DFT results

Formula & System & Functional & Remark & SAM thickness (uncoated surface's top atom to molecules' top atom, H atoms excluded) [Å] \\
\hline
bare Ru(0001) & ordered monolayer of the carboxylic acid C12H24O3 (R-COOH → RCOO* + ½ H2, R = 11-hydroxyundecyl), 3.97 molecules per nm², 1 per cell & rev-vdW-DF2 & this kind of calculation missed its lab check & 12.7 \\
(110) face of bare tantalum & ordered monolayer of the phosphonic acid C6H7O3P (R-PO(OH)2 → RPO3H* + ½ H2, R = phenyl), packing density 5.21 molecules/nm², 2 per supercell & rev-vdW-DF2 & this kind of calculation missed its lab check; a proton has passed between the heads, so the equation gives their average form & 7.4 \\
α-SiO₂(0001) (quartz) bearing 9.7 geminal Si-OH groups per nm² & ordered monolayer of the silanetriol C2H8O3Si (O-H* + R-Si(OH)3 → O-Si(OH)2R* + H2O, R = ethyl), packing density 3.25 molecules/nm², 2 per supercell & rev-vdW-DF2 & this kind of calculation missed its lab check; the silanes aren't cross-linked & 4.5 \\
(110) face of bare tungsten & ordered monolayer of the amine C12H27N (R-NH2 → RNH2*, R = dodecyl), packing density 4.72 molecules/nm², 1 per supercell & rev-vdW-DF2 & this kind of calculation missed its lab check & 15.5 \\
(111) face of bare copper & ordered monolayer of the carboxylic acid C13H26O2 (R-COOH → RCOO* + ½ H2, R = dodecyl), packing density 5.21 molecules/nm², 2 per supercell & rev-vdW-DF2 & this kind of calculation missed its lab check & 16.5 \\
bare (0001) surface of α-Al₂O₃ & ordered monolayer of the thiol C11H22S (R-SH → RS* + H*, R = undec-10-enyl, H* on a surface anion), packing density 5.11 molecules/nm², 1 per supercell & rev-vdW-DF2 & this kind of calculation missed its lab check & 14.8 \\
clean (1̄11) surface of monoclinic ZrO₂ & ordered monolayer of the phosphonic acid C12H27O3P (R-PO(OH)2 → RPO3H* + H*, R = dodecyl, H* on a surface anion), packing density 4.51 molecules/nm², 2 per supercell & rev-vdW-DF2 & this kind of calculation missed its lab check; a proton has passed between the heads, so the equation gives their average form & 14.8 \\
bare monoclinic HfO2(001) & ordered monolayer of the sulfonic acid C4H10O3S (R-SO3H → RSO3* + H*, R = butyl, H* on a surface anion), 2.53 molecules per nm², 2 per cell & rev-vdW-DF2 & this kind of calculation missed its lab check; includes a rearrangement of the surface & 5.1 \\
clean (101) facet of anatase-phase TiO₂ & ordered monolayer of the phosphonic acid C11H25O4P (R-PO(OH)2 → RPO3H* + H*, R = 11-hydroxyundecyl, H* on a surface anion), packing density 2.58 molecules/nm², 1 per supercell & rev-vdW-DF2 & this kind of calculation missed its lab check & 8.9 \\
bare (111) surface of Cu₂O & ordered monolayer of the phosphonic acid C12H11O3P (R-PO(OH)2 → RPO3H* + H*, R = biphenyl-4-yl, H* on a surface anion), packing density 4.84 molecules/nm², 3 per supercell & rev-vdW-DF2 & this kind of calculation missed its lab check; a non-stoichiometric surface may be more stable; not every molecule is bonded to the surface; protons moved, so the layer isn't quite the equation's product; includes a rearrangement of the surface & 11.1 \\
(111) face of bare gold & ordered monolayer of the thiol C2H6S (R-SH → RS* + ½ H2, R = ethyl), packing density 5.49 molecules/nm², 2 per supercell & rev-vdW-DF2 & this kind of calculation missed its lab check; without the metal adatoms that real thiolates bind; without the herringbone reconstruction & 4.4 \\
bare monoclinic WO3(001) & ordered monolayer of the phosphonic acid C18H39O3P (R-PO(OH)2 → RPO3H* + H*, R = octadecyl, H* on a surface anion), 3.69 molecules per nm², 2 per cell & rev-vdW-DF2 & this kind of calculation missed its lab check; protons moved, so the layer isn't quite the equation's product & 16.7 \\
H-terminated Si(100)-(2×1) (one H per dimer atom) & ordered monolayer of the alkene C12H7F17 (Si-H* + R-CH=CH2 → Si-CH2CH2R*, R = 1H,1H,2H,2H-perfluorodecyl), packing density 3.38 molecules/nm², 2 per supercell & rev-vdW-DF2 & this kind of calculation missed its lab check & 14.0 \\
(110) face of bare molybdenum & ordered monolayer of the thiol C12H23F3S (R-SH → RS* + ½ H2, R = 12,12,12-trifluorododecyl), packing density 4.77 molecules/nm², 1 per supercell & rev-vdW-DF2 & this kind of calculation missed its lab check & 16.2 \\
(111) face of bare silver & ordered monolayer of the phosphonic acid C4H11O3P (R-PO(OH)2 → RPO3H* + ½ H2, R = butyl), packing density 3.97 molecules/nm², 2 per supercell & rev-vdW-DF2 & this kind of calculation missed its lab check & 7.0 \\
bare Pt(111) & ordered monolayer of the thiol C8H18S (R-SH → RS* + ½ H2, R = octyl), 5 molecules per nm², 1 per cell & rev-vdW-DF2 & this kind of calculation missed its lab check & 10.9 \\
bare (100) surface of TiN & ordered monolayer of the thiol C11H24S (R-SH → RS* + ½ H2, R = undecyl), packing density 4.48 molecules/nm², 2 per supercell & rev-vdW-DF2 & this kind of calculation missed its lab check & 12.9 \\
bare Co(0001) & ordered monolayer of the phosphonic acid C6H7O3P (R-PO(OH)2 → RPO3* + H2, R = phenyl), 3.81 molecules per nm², 2 per cell & rev-vdW-DF2 & this kind of calculation missed its lab check & 6.9 \\
H-terminated Ge(100)-(2×1) (one H per dimer atom) & ordered monolayer of the alkyne C10H18 (Ge-H* + R-C≡CH → Ge-CH=CHR*, R = octyl), packing density 3.13 molecules/nm², 1 per supercell & rev-vdW-DF2 & this kind of calculation missed its lab check & 7.7 \\